Computed values

formula & system & method & mean voltage for removing all the Li, by PBEsol+U+V [V] \\
\hline
layered lithium cobalt dioxide & element: Li & PBEsol+U+V (each end's U and V by linear response) & 4.41 \\